When neutral v_O (next to 3 Al and 1 Mg) in MgCuAl₄O₈ (space group F4̄3m, No. 216) (pure-element reservoirs, 28-atom supercell) is calculated with DFT-PBEsol, the formation enthalpy is 5.6 eV.